Computed values

1. KAuH₃ (No. 139): DD-r2SCANH with spin-orbit coupling DD-r²SCANH direct–fundamental gap difference Eg,dir − Eg 0.04 eV
2. Pb2TiSnO6 (R3): DD-r2SCANH with spin-orbit coupling DD-r²SCANH direct–fundamental gap difference Eg,dir − Eg 0.01 eV
3. ordered AgI₀.₅Br₀.₅ (No. 122): DD-r2SCANH with spin-orbit coupling DD-r²SCANH direct–fundamental gap difference Eg,dir − Eg 0.00 eV
4. BiTiF7 (P21): DD-r2SCANH with spin-orbit coupling DD-r²SCANH direct–fundamental gap difference Eg,dir − Eg 0.07 eV
5. zircon-type ZrSiO₄: DD-r2SCANH with spin-orbit coupling DD-r²SCANH direct–fundamental gap difference Eg,dir − Eg 0.29 eV
6. Rb2AgI (P4/mmm): DD-r2SCANH with spin-orbit coupling DD-r²SCANH direct–fundamental gap difference Eg,dir − Eg 0.27 eV
7. Ga2MoO6 (P42/mnm): DD-r2SCANH with spin-orbit coupling DD-r²SCANH direct–fundamental gap difference Eg,dir − Eg 0.00 eV
8. pyrite-type MgSe₂: DD-r2SCANH with spin-orbit coupling DD-r²SCANH direct–fundamental gap difference Eg,dir − Eg 0.13 eV
9. Cs2HgSnTe4 (C2/c): DD-r2SCANH with spin-orbit coupling DD-r²SCANH direct–fundamental gap difference Eg,dir − Eg 0.00 eV
10. CsRb₂GaOS₂ (No. 14): DD-r2SCANH with spin-orbit coupling DD-r²SCANH direct–fundamental gap difference Eg,dir − Eg 0.05 eV
11. CaV₄O₁₁ (No. 12): DD-r2SCANH DD-r²SCANH direct–fundamental gap difference Eg,dir − Eg 0.00 eV
12. BiV₂SbO₈ (No. 5): DD-r2SCANH with spin-orbit coupling DD-r²SCANH direct–fundamental gap difference Eg,dir − Eg 0.23 eV
13. ordered Hg₀.₅Zn₀.₅BeTe₂ (No. 25): DD-r2SCANH with spin-orbit coupling DD-r²SCANH direct–fundamental gap difference Eg,dir − Eg 0.00 eV
14. KGeNbO₅ (No. 33): DD-r2SCANH with spin-orbit coupling DD-r²SCANH direct–fundamental gap difference Eg,dir − Eg 0.02 eV
15. Cs4BaSr3As4O12 (R3): DD-r2SCANH with spin-orbit coupling DD-r²SCANH direct–fundamental gap difference Eg,dir − Eg 0.07 eV
16. BeB₂O₄ (No. 122): DD-r2SCANH DD-r²SCANH direct–fundamental gap difference Eg,dir − Eg 0.25 eV